Simulation summary

| Formula | Space group | Case | Functional | Remark | Substitution energy [eV] |
|---|---|---|---|---|---|
| Pt1 S2 Se4 Sn2 | P3m1 | As at the S position (next to 3 Pt), substitution level 1/8 | HSE06 | doubtful: it includes the strain energy of another functional's geometry | 0.65 |
| NbPt3 | Pmmn | Au substituting for Pt (site 2 of 2), 1 in 24 | MACE-MPA-0 (machine-learned potential) | - | 0.88 |
| Ge5 Te1 Y8 | I$\bar{4}$ | Ni at the Ge position (site 1 of 2), substitution level 1/10 | GGA-PBEsol | - | 1.80 |
| Ru3PtGa4 | R-3m | Ge substituting for Ga (14-fold site), 1 in 16 | GAM | doubtful: it includes the strain energy of another functional's geometry | 0.07 |
| Ga1 Mn1 | R$\bar{3}$m | Cu at the Mn position (site 1 of 3), substitution level 1/13 | HSE06 | doubtful: it includes the strain energy of another functional's geometry | -3.57 |
| Se4 Sn1 Zn2 | I$\bar{4}$ | In at the Sn position, substitution level 1/5 | HSE06 | doubtful: it includes the strain energy of another functional's geometry | 0.73 |
| CrZnSF5 | P1 | Ga substituting for Zn (4-fold site), 1 in 4 | rMS-RPBEl | doubtful: it includes the strain energy of another functional's geometry | -0.83 |
| Hf1 S2 Se2 Sn1 | P3m1 | Cl at the Se position (site 2 of 4), substitution level 1/16 | SG4 | doubtful: it includes the strain energy of another functional's geometry | -0.58 |